Task: estimate the GGA-PBEsol result for Sr substituting for La in LaCoIn5 [P4/mmm] (1 in 4).
Answer: density of states within about 0.4 eV of the Fermi level 0.456 states/eV per atom

Task: estimate the LDA result for Cu2Au8Mn [C2/m].
Answer: density of states within about 0.4 eV of the Fermi level 0.316 states/eV per atom, spin polarisation near the Fermi level -9.58 % and largest spin moment on one atom 3.894 μB

Q: What does r2SCAN+SOC give for a neutral Sr interstitial in SrInBi2 [P4/mmm] (32-atom cell)?
A: The density of states within about 0.4 eV of the Fermi level is 0.431 states/eV per atom.

Q: What does r²SCAN give for the neutral Vac(Os) defect in OsPbO3 [I41/amd] (cell size N_atoms = 40)?
A: The density of states within about 0.4 eV of the Fermi level is 0.573 states/eV per atom.

Q: What does r2SCAN-L give for the neutral C(i) defect in Pt2ZrMg3 [Pmc21] (cell size N_atoms = 24)?
A: The density of states within about 0.4 eV of the Fermi level is 0.426 states/eV per atom.

Task: estimate the GGA-PBEsol result for a neutral Pt-on-Mo antisite in Mo2RhPt [P4/mmm] (32-atom cell).
Answer: density of states within about 0.4 eV of the Fermi level 0.785 states/eV per atom

Task: estimate the HSE03 result for dinickel silicide (Ni2Si) [Pmmn].
Answer: density of states within about 0.4 eV of the Fermi level 0.267 states/eV per atom

Q: What does optB86b-vdW give for the P(As) defect in Ni2CaSiAs [I4mm] (1 out of 5)?
A: The density of states within about 0.4 eV of the Fermi level is 0.608 states/eV per atom.

Task: estimate the GGA-PBEsol result for Cu12AlLi3 [Im-3m].
Answer: density of states within about 0.4 eV of the Fermi level 0.314 states/eV per atom and energy of mixing from LiCu3 and AlCu3 in the Pm-3m structure -8.679 meV/atom

Task: estimate the BEEF-vdW result for IrRu4Sc6 [Imm2].
Answer: density of states within about 0.4 eV of the Fermi level 0.656 states/eV per atom and energy of mixing from Sc6Ir5 and Sc6Ru5 in the Immm structure 0.155 meV/atom

Task: estimate the vdW-DF-C09 result for the neutral Vac(Co) defect in Sn2Co2CuAg3 [R-3m] (cell size N_atoms = 32).
Answer: density of states within about 0.4 eV of the Fermi level 0.625 states/eV per atom, spin polarisation near the Fermi level -8.01 % and largest spin moment on one atom 0.194 μB

Q: What does SG4 give for In3Mg5Sr2 [P-4m2]?
A: The density of states within about 0.4 eV of the Fermi level is 0.479 states/eV per atom.

Task: estimate the GGA-PBEsol result for the Ga(In) defect in InVNbC [P-3m1] (dopant: Ga, 12.5%).
Answer: density of states within about 0.4 eV of the Fermi level 0.575 states/eV per atom

Q: What does optB88-vdW give for the Mn(Cu) defect in CuAg2Co [Pmm2] (dopant: Mn, 25%)?
A: The density of states within about 0.4 eV of the Fermi level is 0.812 states/eV per atom, the spin polarisation near the Fermi level is -59.89 %, the net spin moment of the cell is 10.09 μB and the largest spin moment on one atom is 3.653 μB.

Q: What does GGA-PBEsol give for the Bi(Sn) defect in Sn2Pd3S2 [I213] (1 out of 8)?
A: The density of states within about 0.4 eV of the Fermi level is 0.346 states/eV per atom.

Task: estimate the SOGGA11 result for the neutral Li(i) defect in infinite-layer CuCaO2 (cell size N_atoms = 32).
Answer: density of states within about 0.4 eV of the Fermi level 0.172 states/eV per atom